| Formula | Symmetry | Case | Theory | Result |
|---|---|---|---|---|
| TaNiSi | F4̄3m, No. 216 | (001)-plane biaxial strain: +2% | HISS | lowest optical phonon at the zone centre (negative if imaginary) 232.7 cm⁻¹ |
| Zr₂Hf₂CoIrSi₄ | C222, No. 21 | lattice parameters set to Zr₂Ta₂CoIrSi₄ values | r2SCAN | lowest optical phonon at the zone centre (negative if imaginary) 54.93 cm⁻¹ |
| A15 W | - | - | GFN1-xTB (tight binding) | lowest optical phonon at the zone centre (negative if imaginary) 45.22 cm⁻¹ |
| Al₄GeO₈ | C2/m, No. 12 | - | r2SCAN | lowest optical phonon at the zone centre (negative if imaginary) 173.9 cm⁻¹; mean electronic relative permittivity 3.028; long-wavelength refractive index (mean over directions) 1.740 |